formula  symmetry  method  result
ω-phase FeCu2Al7  -  r2SCAN meta-GGA  Re(ε) at 633 nm 8.3; imaginary dielectric function ε2(633 nm) 37
C11H15FN2O5  C2  r²SCAN+rVV10  mean atoms-in-molecules (AIM) basin volume for C 7.3 Å3; mean atoms-in-molecules (AIM) basin volume for H 5.9 Å3; mean atoms-in-molecules (AIM) basin volume for O 15.7 Å3; mean atoms-in-molecules (AIM) basin volume for N 12.6 Å3; mean atoms-in-molecules (AIM) basin volume for F 16.5 Å3
CuTe2Se2  C2/c  r²SCAN+rVV10  calculated band-gap energy (incl. SOC) 0.00 eV
PbEu2SnTe4  P4/mmm  r²SCAN+rVV10  principal EFG component Vzz at the Pb site 1.83 ×10²¹ V/m²; asymmetry parameter of the electric field gradient at Pb 0.05; principal EFG component Vzz at the Eu site 1.11 ×10²¹ V/m²; asymmetry parameter of the electric field gradient at Eu 0.03; magnitude of CQ(Eu) 24.1 MHz; highest ν_NQR(Eu) 7.24 MHz